DFT results

aqueous conversion of [RuF4(H2O)2]⁻ (octahedral, doublet) to [RuF4]⁻ (square planar, quartet), water in the balanced reaction taken as liquid; LC-ωPBE-D3(BJ)/SMD//B3LYP-D4 with no outer waters (remark: not checked against measurements); standard Gibbs energy change (ΔG°, 25 °C): 12.9 kJ mol⁻¹
V_O near the a-HfO<sub>2</sub>/a-InGa<sub>3</sub>Zn<sub>2</sub>O<sub>8</sub> interface, 6.3 Å into the amorphous InGa3Zn2O8 from interface 2, total charge +1, reaction: H in the O vacancy → the vacancy + H on a nearby anion; r2SCAN meta-GGA (remark: one path at one site in one model; only H's modes are counted; not checked against measurements); zero-point vibrational energy (ZPVE) correction to the forward barrier height, with H: -0.066 eV; zero-point energy of the transition state minus that of the reactant state, with deuterium: -0.047 eV; ΔE<sub>ZPE</sub>,rev (H): -0.181 eV; zero-point shift of the backward barrier, ²H: -0.128 eV; zero-point energy of the products minus that of the reactants, with hydrogen: 0.115 eV; ΔZPE of reaction for D: 0.081 eV